First-principles data

We ran r²SCAN on triclinic Y4Ni2SnGe4 in P-1, No. 2 and found that its density of states within about 0.4 eV of the Fermi level is 0.428 states/eV per atom. When MgSn2HgTe4 in P2/m is calculated with SCAN, the density of states within about 0.4 eV of the Fermi level is 0.303 states/eV per atom. When a neutral vacancy on the C sublattice (V_C) in trigonal HfZrC in P3m1, No. 156 (supercell of 27 atoms) is calculated with mBEEF, the density of states within about 0.4 eV of the Fermi level is 0.770 states/eV per atom. We ran HSE on Al substituting for Ge in Ca2PtGe3 in P6/mmm (1 in 12) and found that its density of states within about 0.4 eV of the Fermi level is 0.251 states/eV per atom. We ran GGA-PBEsol on a neutral vacancy on the Lu sublattice (V_Lu) in trigonal LuPtSn in P31m, No. 157 (supercell of 27 atoms) and found that its density of states within about 0.4 eV of the Fermi level is 0.446 states/eV per atom. We ran r²SCAN+SOC on Pb at the Sn position (Pb_Sn) in rhombohedral Mg4Au2Sn in R-3m, No. 166 (1 out of 4) and found that its density of states within about 0.4 eV of the Fermi level is 0.309 states/eV per atom. When a neutral vacancy on the F sublattice (V_F) (site 2 of 2) in tetragonal Rb2PdAgF6 in I4/mmm, No. 139 (supercell of 30 atoms) is calculated with WC, the density of states within about 0.4 eV of the Fermi level is 0.240 states/eV per atom. When a neutral vacancy on the S sublattice (V_S) in rhombohedral LaYS2 in R-3m, No. 166 (supercell of 28 atoms) is calculated with r²SCAN+SOC, the density of states within about 0.4 eV of the Fermi level is 0.498 states/eV per atom. We ran r²SCAN+rVV10 on PdNiCuSn in I-4m2 and found that its density of states within about 0.4 eV of the Fermi level is 0.420 states/eV per atom. We ran GGA-PBEsol on rhombohedral La8Ge3Se5 in R-3m, No. 166 and found that its density of states within about 0.4 eV of the Fermi level is 0.353 states/eV per atom. When Cu substituting for Ag (site 2 of 2) in Ag3SnSe4 in I-42m (1 in 12) is calculated with N12, the density of states within about 0.4 eV of the Fermi level is 0.550 states/eV per atom. When Ta at the Np position (Ta_Np) in monoclinic NpSi2 in C2/c, No. 15 (1 out of 8) is calculated with r²SCAN, the density of states within about 0.4 eV of the Fermi level is 0.650 states/eV per atom, the spin polarisation near the Fermi level is -0.36 %, the net spin moment of the cell is 4.28 μB and the largest spin moment on one atom is 3.672 μB. We ran r²SCAN+D3(BJ) on N at the C position (N_C) (site 4 of 7) in monoclinic Hf4Zr3C7 in Cm, No. 8 (1 out of 21) and found that its density of states within about 0.4 eV of the Fermi level is 0.131 states/eV per atom. When Hf substituting for Sc (next to 2 As, 3 P and 1 Sb) in Sc6P3As2Sb in P-1 (1 in 18) is calculated with r²SCAN, the density of states within about 0.4 eV of the Fermi level is 0.152 states/eV per atom. When Se at the S position (Se_S) (site 1 of 2) in rhombohedral BaTi4S8 in R-3m, No. 166 (with 3.12% selenium) is calculated with HSE12s, the density of states within about 0.4 eV of the Fermi level is 0.381 states/eV per atom. When orthorhombic MgMnHfSe4 in Imma, No. 74 is calculated with GGA-PBEsol (remark: doubtful: the average over energy may be far from the value at the Fermi level itself, and can even change the other way), the density of states within about 0.4 eV of the Fermi level is 0.204 states/eV per atom.